First-principles data

Q: What does r²SCAN give for YScO4 [Cm]?
A: The formation energy is -3.15 eV atom⁻¹.

Task: estimate the r2SCAN+rVV10 result for Sn5(BF4)F9 [P21/c].
Answer: modulus of rigidity (G) 11 GPa and Young's modulus (Y) 27 GPa